DFT results

According to r2SCAN, Ti$_{3}$O$_{3}$N$_{2}$ [Cm] (remark: signs depend on the cell's orientation) has a piezoelectric modulus d$_{31}$ of 0.1 pC/N, a piezoelectric modulus d$_{32}$ of 1.3 pC/N, a piezoelectric modulus d$_{33}$ of 2.9 pC/N and a piezoelectric modulus d$_{35}$ of 4.7 pC/N.
At the r2SCAN level, RbLiS [P4/nmm] shows a static dielectric constant ε$_{0}$ of 7.9.
At the r2SCAN level, MoW$_{7}$ [R$\bar{3}$m] shows an rms vibrational amplitude of tungsten along a single axis at T = 0 K of 0.025 Å and an rms vibrational amplitude of molybdenum along a single axis at T = 0 K of 0.029 Å.
At the r2SCAN level, the Sr 3d core level of strontium pyroniobate [Cmc2$_{1}$] (reference: strontium, in space group 225) shows a binding energy E$_{B}$ (E$_{VBM}$ = 0) of 131.10 eV, a binding energy shift ΔE$_{B}$ of -3.10 eV, an initial-state CLS of -4.83 eV and a final-state part of the XPS binding energy shift of 1.73 eV.
According to r²SCAN+rVV10, Bi$_{8}$K$_{2}$Se$_{13}$ [C2/m] (temp. 300 K) has an upper cut-off frequency enclosing 50% of the integrated spectral thermal conductivity κ(ω) of 24 1/cm and an upper cut-off frequency enclosing 90% of the integrated spectral thermal conductivity κ(ω) of 69 1/cm.
At the r2SCAN level, In$_{2}$MgY$_{3}$ [Cmmm] shows a critical temperature T$_{c}$ (Coulomb pseudopotential μ* = 0.10) of 0.00 K and a critical temperature T$_{c}$ (Coulomb pseudopotential μ* = 0.16) of 0.00 K.
According to r2SCAN, CsK2AuO2 [Pnma] has a mass-specific isochoric heat capacity at 298 K of 0.312 J g⁻¹ K⁻¹.
According to r²SCAN+rVV10, Mg$_{2}$TeSe [I$\bar{4}$2d] (temp. 300 K) has a median mean free path of heat-carrying phonons of 120 nm, a thermal-conductivity-weighted median phonon group velocity of 2.1 km/s and a median τ of heat-carrying phonons of 44 ps.
According to r2SCAN, PdLaSbO$_{6}$ [P312] (remark: signs depend on the cell's orientation) has a piezoelectric modulus d$_{14}$ of -4.5 pC/N and a piezoelectric modulus d$_{22}$ of -4.4 pC/N.
According to r2SCAN, wurtz-kesterite FeAg$_{2}$SiS$_{4}$ (temp. 300 K) has a lattice thermal conductivity (κ$_{l}$) along [100] of 0.69 W m⁻¹ K⁻¹, a lattice thermal conductivity along [010] of 0.55 W m⁻¹ K⁻¹ and a c-axis phonon thermal conductivity k$_{ph}$ of 0.66 W m⁻¹ K⁻¹.
According to r2SCAN, CaBe2Ge2 [P4/nmm] has a critical temperature T$_{c}$ (Coulomb pseudopotential μ* = 0.10) of 0.00 K and a critical temperature T$_{c}$ (Coulomb pseudopotential μ* = 0.16) of 0.00 K.
At the r²SCAN + SOC level, hole-type charge carriers in IrY$_{3}$O$_{6}$ [R$\bar{3}$] (remark: The holes are so heavy that they may hop rather than move in bands, which the calculation assumes) shows a thermoelectric power at 900 K and a carrier density of 1e+18 cm⁻³ of 771 uV/K, a thermoelectric power at 900 K and a carrier density of 1e+19 cm⁻³ of 573 uV/K, a thermoelectric power at 900 K and a carrier density of 1e+20 cm⁻³ of 374 uV/K and a thermoelectric power at 900 K and a carrier density of 1e+21 cm⁻³ of 165 uV/K.